First-principles data

Q: What does HSE06+D3(BJ) give for monoclinic P4 S9 [No. 14] (ε_[100] = +2%, uniaxial)?
A: The calculated min. direct gap is 3.542 eV.

Q: What does PET-OMat-S (machine-learned potential) give for NaSbSe2 [R-3m]?
A: The volume per atom is 26.5 Å³/atom.

Task: estimate the mBEEF result for trigonal Sc-Mn-Ir compound Sc2MnIr3 [No. 164].
Answer: density of states within about 0.2 eV of the Fermi energy 0.356 states/eV per atom, spin polarisation in the vicinity of the Fermi level 39.18 % and largest local spin magnetic moment μ_spin 4.049 Bohr magnetons

Q: What does PBEsol+DMFT give for monoclinic Fe-Ni compound Fe3Ni7 [No. 12]?
A: The max. long-lived d moment (PM state) is 2.544 Bohr magnetons and the max. d-shell μ_inst is 2.760 Bohr magnetons.

Q: What does DFT (LDA) give for cubic Ni-Rh-Al compound NiRhAl2 [No. 225]?
A: The volume per atom is 12.2 Å³/atom.

Q: What does HLE16 give for rhombohedral C2 Cd1 Fe1 O6 [No. 148] (spin-polarized, FM)?
A: The magnetization M is 0.40 μB/atom.

Q: What does TM give for tetragonal ordered Sn0.625Ge0.375O [No. 107] (remark: doubtful: it includes the strain energy of another functional's geometry)?
A: The formation energy per atom is -1.31 eV atom⁻¹.

Task: estimate the HSE06+D3(BJ) result for Hf4ZrS9Te [P3m1] (+0.5% biaxial strain in the (0001) plane).
Answer: calculated energy band gap 0.00 eV

Q: What does r2SCAN+D3(BJ) give for tetragonal niobium fluoride NbF4 [No. 139] ((001) biaxial strain, ε∥ = +3%, ε⊥ = 0) (remark: doubtful: the average over energy may be far from the value at the Fermi level itself, and can even change the other way)?
A: The density of states within about 0.2 eV of the Fermi energy is 0.359 states/eV per atom.

Task: estimate the PBEsol+SOC result for tetragonal Co-Cu-Al compound Co4CuAl5 [No. 123].
Answer: density of states within about 0.2 eV of the Fermi energy 0.412 states/eV per atom

Q: What does DFT-HSE06 give for orthorhombic molybdenum arsenide MoAs [No. 63] (in the NbAs lattice)?
A: The calculated energy band gap is 0.00 eV.

Task: estimate the BEEF-vdW result for TiTa2Ge6 [C222] (+2.4% uniaxial strain along [001], other dimensions held) (remark: doubtful).
Answer: elastic strain energy 9.199 meV per atom

Task: estimate the revTPSS result for tetragonal potassium lanthanum hafnium oxide KLaHf2O6 [No. 123].
Answer: volume per atom 13.8 Å³/atom

Q: What does DFT-PBEsol give for monoclinic Ir-Ni compound IrNi5 [No. 12] (ε_[001] = -0.8%, uniaxial)?
A: The calculated energy band gap is 0.00 eV.

Q: What does AK13 give for CdO [P3m1]?
A: The absorption edge at α = 10 μm⁻¹ is 2.540 eV, the reflectivity at 589 nm is 12.12 %, the real refractive index (589 nm) is 1.970, the optical extinction coefficient at a wavelength of 589 nm is 0.382, the real refractive index (193 nm) is 1.627 and the optical extinction coefficient at a wavelength of 193 nm is 0.558.
When CdO (monteponite (halite type), Fm-3m) is measured, the refractive index is 2.49 (at 589 nm).

Q: What does optB88-vdW give for IrGe [P21/c]?
A: The density of states within about 0.2 eV of the Fermi energy is 0.149 states/eV per atom.

Task: estimate the DFT-r2SCAN result for orthorhombic Ru-Cu compound Ru2Cu7 [No. 71].
Answer: calculated energy band gap 0.00 eV

Q: What does optB86b-vdW give for Ca2VO4 [I4/mmm]?
A: The magnetization M is 0.11 μB/atom.

Q: What does TM give for monoclinic Hf2 S5 Ta1 Te1 [No. 8] (remark: doubtful: it includes the strain energy of another functional's geometry)?
A: The formation energy per atom is -1.33 eV atom⁻¹.

Task: estimate the DFT-PBEsol result for hexagonal sodium tin arsenide NaSnAs [No. 186].
Answer: volume per atom 26.9 Å³/atom

Q: What does DFT-r2SCAN give for Mg2HfTiN4 [P-1] (P-1 order)?
A: The formation energy per atom is -1.67 eV atom⁻¹.

Task: estimate the DFT-PBEsol result for orthorhombic Ni-Cu compound Ni2Cu3 [No. 71].
Answer: volume per atom 10.9 Å³/atom

Task: estimate the HSE06+D3 result for hexagonal ordered GaSe0.75S0.25 [No. 186] (at p = 6 GPa).
Answer: volume per atom 21.0 Å³/atom

Task: estimate the DFT-PBEsol result for orthorhombic Ce-Pt compound CePt [No. 63] (ε_[100] = +3.6%, uniaxial).
Answer: magnetization M 0.21 μB/atom

Q: What does DFT-r2SCAN give for L12 Ni3Sn (ε_[001] = +1.2%, uniaxial)?
A: The ⟨vF⟩ is 1.524 10⁵ m/s, the elastic strain energy is 0.880 meV per atom and the stress along the uniaxial loading direction (positive for tension) is 2.021 GPa.

Task: estimate the HSE06+D3 result for monoclinic H8 N2 Si2 [No. 14].
Answer: volume per atom 10.8 Å³/atom

Q: What does DFT-r2SCAN give for monoclinic ordered Hf1.5Zr0.5O [No. 12]?
A: The a is 10.19 Å, the unit cell dimension b is 6.345 Å, the lattice parameter c is 7.645 Å, the ρ is 11.83 g cm⁻³, the mean nearest-neighbour (NN) spacing is 2.263 Å and the interaxial angle β in the conventional cell is 131.6 deg.

Task: estimate the DFT-r2SCAN result for FeMg6Ge2 [P-62m] (-1.5% biaxial strain in the (11-20) plane).
Answer: density of states within about 0.2 eV of the Fermi energy 0.383 states/eV per atom, spin polarisation in the vicinity of the Fermi level -17.13 %, largest local spin magnetic moment μ_spin 2.728 Bohr magnetons and average in-plane stress (tensile positive) -2.162 GPa

Q: What does DFT-PBEsol give for rhombohedral niobium gallium carbide Nb2GaC [No. 166]?
A: The K0 is 181 GPa.

Task: estimate the DFT-HSE06 result for Ba3MnSb2O6 [P-3m1] (at 9 GPa).
Answer: magnetization M 0.36 μB/atom

Task: estimate the PBEsol+DMFT result for trigonal ordered Ba0.5Sr0.5Co2O4 [No. 162] (in the BaSrFe4O8 lattice).
Answer: calculated energy band gap 2.37 eV

Task: estimate the DFT-PBEsol result for Ga3P2As [Immm].
Answer: formation energy per atom -0.06 eV atom⁻¹